Computed values

With DFT (PBEsol), we obtain for LaAu2ZnGa (space group I-4m2) a bulk elastic modulus of 102 GPa.
Calculations on TaRu3Si2 (space group No. 123) with PET-OMat-S (machine-learned potential) (remark: without LO-TO splitting) yield a highest Γ-point phonon frequency of 402 cm⁻¹.
With HSE12, we obtain for the (100) surface plane of stannite Cu2HgGeS4 (5.5 Å thin film) a calculated direct band gap of 2.027 eV. As measured, bulk Cu2HgGeS4 (high-temperature orthorhombic, Pmn21) has a band gap of 1.6 eV.
Calculations on Sb substituting for Ge (site 2 of 3) in Sn2Ge3 (space group C2/m) (1 in 18) with DFT (PBEsol) yield a substitution energy E_sub of 0.3 eV.
Calculations on a sheet of TiVSn2S8 (space group P2/m) (1 layer) with rVV10 yield an average DOS within approximately ±0.2 eV of the Fermi level of 0.331 states/eV per atom, a spin polarisation of the electronic states near the Fermi level of 63.69 % and a maximum local spin moment of 0.632 μ_B.
With HISS, we obtain for the neutral Sn self-interstitial in ordered Mg2Sn0.5Si0.5O4 (space group No. 156) (calculated in a cell of 42 atoms) a calculated widest band gap in the vicinity of the Fermi level of 3.645 eV and a calculated highest occupied to lowest unoccupied eigenvalue gap of 3.645 eV.
Calculations on a neutral vacancy on the Sn sublattice in Pb3SnSe4 (space group No. 2) (32-atom cell, μ_i = μ_i(pure element)) with DFT (PBEsol) (remark: doubtful) yield an E_form of 1.3 eV.
Calculations on ordered Mg0.5Zn0.5SiN2 (space group No. 82) with RPA@r²SCAN yield an E_mix (ref. ZnSiN2 and MgSiN2, both I-42d) of -1.907 meV per atom.